Simulation summary

formula & symmetry & method & remark & magnetization M [μB/atom] \\
\hline
TaZrBN & Cmcm, orthorhombic & DFT-PBE & - & 0.00 \\
intermetallic SrHgCd & P6$_{3}$/mmc, hexagonal & DFT (r2SCAN) & - & 0.00 \\
NiBeB & Cmcm & DFT-PBE & - & 0.00 \\
Pb$_{3}$WO$_{6}$ (lead tungsten oxide) & C2, monoclinic & DFT (r2SCAN) & - & 0.00 \\
La2O2Cl & P-3m1 & r2SCAN+rVV10 & - & 0.20 \\
MgAgAs-type NiErSb & - & DFT-PBE & 4f moments left out & 0.00 \\
Mn$_{5}$Se$_{2}$S$_{3}$ & R3m, rhombohedral & r2SCAN+rVV10 & - & 0.00 \\
Rb$_{6}$Fe$_{2}$O$_{5}$ (rubidium iron oxide) & Cm, monoclinic & DFT (r2SCAN) & - & 0.00 \\
BiRa$_{2}$O$_{3}$I & P4/nmm, tetragonal & r2SCAN+rVV10 & - & 0.00 \\
Ag$_{2}$LaLuS$_{4}$ (silver lanthanum lutetium sulfide) & P$\bar{1}$, triclinic & DFT (r2SCAN) & - & 0.00 \\
Fe$_{2}$V$_{3}$Ge$_{3}$B & P6$_{3}$/mcm, hexagonal & DFT-PBEsol & the magnetic order is undecided & 0.00 \\
CsCoF$_{4}$ (cesium cobalt fluoride) & P4/mbm, tetragonal & r2SCAN+U & - & 0.00 \\
YbAl$_{2}$Si$_{2}$ (ytterbium aluminum silicide) & P$\bar{3}$m1, trigonal & DFT (r2SCAN) & - & 0.00 \\
RbMg$_{4}$BiAs$_{2}$ (rubidium magnesium bismuth arsenide) & P4/mmm, tetragonal & DFT (r2SCAN) & - & 0.00 \\
Ni$_{3}$BP & Pnma, orthorhombic & DFT (r2SCAN) & - & 0.00 \\
NpOsSi & Pnma & DFT (r2SCAN) & - & 0.00 \\
KVS$_{2}$ (potassium vanadium sulfide) & I$\bar{4}$2d, tetragonal & DFT (r2SCAN) & - & 0.50 \\
NaCuS (sodium copper sulfide) & Pnma, orthorhombic & hybrid DFT (HSE06) & - & 0.00 \\
AcCdInO$_{4}$ (actinium cadmium indium oxide) & C2/c, monoclinic & DFT (r2SCAN) & - & 0.00 \\
Ca$_{2}$Rh$_{2}$CuSi$_{3}$ (calcium rhodium copper silicide) & Amm2, orthorhombic & DFT (r2SCAN) & - & 0.00 \\
Tl$_{2}$O$_{3}$ (thallium oxide) & Pnma, orthorhombic & DFT (r2SCAN) & - & 0.00 \\
Ga2O3 & P21/m & r2SCAN+U & - & 0.00 \\
Cs$_{2}$Cr$_{3}$TiO$_{12}$ (cesium chromium titanium oxide) & R32, rhombohedral & DFT (r2SCAN) & - & 0.00 \\
intermetallic TiVRuGa & F$\bar{4}$3m, cubic & DFT (r2SCAN) & - & 0.59 \\
PrLuO$_{3}$ (praseodymium lutetium oxide) & Pnma, orthorhombic & DFT-PBE & 4f moments left out & 0.00 \\
Ba$_{4}$ZrTi$_{3}$O$_{12}$ (barium zirconium titanium oxide) & P4mm, tetragonal & DFT (r2SCAN) & - & 0.00 \\
Ba$_{2}$CaB$_{2}$O$_{6}$ & C2/m, monoclinic & r2SCAN+rVV10 & - & 0.00 \\
NdZn5 & P6/mmm & DFT (r2SCAN) & 4f moments left out & 0.00 \\
Li$_{2}$N$_{3}$Cl & P4$_{2}$/mmc, tetragonal & DFT-PBE & - & 0.00 \\
TlSeO$_{3}$F & P$\bar{1}$, triclinic & r2SCAN+rVV10 & - & 0.00 \\
EuCoO$_{3}$ (europium cobalt oxide) & Pm$\bar{3}$m, cubic & DFT-PBE & - & 0.90 \\
Mn$_{2}$CrHf$_{2}$N$_{5}$ (manganese chromium hafnium nitride) & Cmc2$_{1}$, orthorhombic & r2SCAN+rVV10 & - & 0.00 \\